DFT results

ZnGaSnSb3 (C2221) by r2SCAN+rVV10 → mass per unit volume 5.68 g cm⁻³, formation energy with respect to competing phases 3 meV/atom, atomisation energy per atom 2.88 eV atom⁻¹
hexagonal Nb2PtAl3 (10-10) (P63/mmc, #194) by DFT (r2SCAN) → r2SCAN-calculated adsorption energy E_ads for OH -2.06 eV, meta-GGA (r2SCAN) adsorption energy for *Cl -2.42 eV, r2SCAN adsorption energy of Cl relative to that of OH -0.358 eV
D019 Fe3Ga by DFT (r2SCAN) → mean formation energy of a set of vacancies 1.57 eV
trigonal GdTiSbO6 (P312, #149) by hybrid DFT (HSE06) → calculated bandgap 4.62 eV